With PBEsol, we obtain for the band of the rock of CH3 bonded to C (mixed with the skeletal bend at N bonded to two C and Hf; skeletal bend at Hf bonded to three N and O; the 3rd highest in wavenumber of 3 such; one mode per cell) at the reacting site before the step O-H* + O-Hf(NEtMe)3* → (O)2Hf(NEtMe)2* + HNEtMe (earlier: Hf(NEtMe)4 binds at O-H and loses NEtMe as HNEtMe) on amorphous SiO2 with 4.1 OH per nm² (1.5 nm² cell) (remark: such values missed their lab check in r2SCAN+rVV10; one small patch, and a learned potential made the glass) a harmonic vibrational frequency of 435 1/cm. With r2SCAN, we obtain for C on Si's site next to interstitial H in diamond cubic Si (Fd-3m) (charge 0, C3v symmetry, local vibrational mode: the 3rd highest of 4, 2-fold degenerate) a harmonic frequency of 633 1/cm, a harmonic vibrational frequency (64-site supercell, single k-point) of 637 1/cm, a harmonic frequency with the defect's H replaced by D of 594 1/cm and a vibrational frequency in the harmonic approximation with the defect's C labelled as ¹³C rather than ¹²C of 616 1/cm. Calculations on a complex of Sn at the Hf position and a N interstitial in monoclinic hafnium oxide (charge +3, C1 symmetry, local vibrational mode: the highest of 2) with PBEsol at r2SCAN's lattice (remark: its lab check passed, but had no case like this; the structure may be metastable in r2SCAN) yield a harmonic vibrational frequency (96-site supercell, single k-point) of 1018 1/cm. Calculations on the band of the bend of NH bonded to two Si (mixed with the antisymmetric Si-N stretch of NH bonded to two Si; the higher in wavenumber of 2 such; 9 modes per cell) on β-Si3N4(0001) with 6.0 OH and 6.0 NH per nm² (1.5 nm² cell) with rev-vdW-DF2 (remark: such values missed their lab check in r2SCAN+rVV10) yield an intensity-weighted centroid of the harmonic frequencies of 1169 1/cm. Calculations on gaseous IrBr2⁻ (triplet, anion of: iridium dibromide) with ωB97X-D3(BJ) yield a harmonic vibrational wavenumber (mode 1 of 4, in increasing order) of 63 1/cm, a harmonic vibrational wavenumber (mode 2 of 4, in increasing order) of 63 1/cm, a harmonic vibrational wavenumber (mode 3 of 4, in increasing order) of 208 1/cm and a harmonic vibrational wavenumber (mode 4 of 4, in increasing order) of 254 1/cm. Calculations on the band of the bend of SiH bonded to three C (2 modes per cell) at the reacting site before the step SiH2(g) + H* → SiH3* (at a surface Si atom at a step's edge; with very narrow terraces) on bilayer-stepped, H-terminated 4H-SiC(000-1) (2.6 nm² cell) with r2SCAN+rVV10 (remark: less sure, as it couples to atoms that were held) yield an intensity-weighted centroid of the harmonic frequencies of 816 1/cm and a harmonic wavenumber ν̃ of the deuterated analogue (D instead of H) of 615 1/cm.